Compound; Space group; Method; States at the Fermi level [per eV per atom]
CeFe₂Ge₂; I4/mmm; r2SCAN; 0.39
BiAlSe₂; C2/c; r2SCAN+rVV10; 0.11
Y₃CBi; Pm3̄m; r2SCAN; 0.58
La2ZnSn; Fm-3m; r2SCAN; 0.62
La₂MgRh₂; P4/mbm; r2SCAN; 0.29
Ti2Fe2IrPdAl2; P-4m2; r2SCAN; 0.34
VPd₁₂Te₃; P4/mmm; r2SCAN; 0.94
Ti₃RhPd₂; Pmmm; r2SCAN; 0.86
ScPtCuAu; I4̄m2; r2SCAN; 0.36
V₆MoGe; Cmmm; r2SCAN; 0.87
Sr3Mg4Ag4; Immm; r2SCAN; 0.50
BaMo6Te8; R-3; r2SCAN+rVV10; 0.42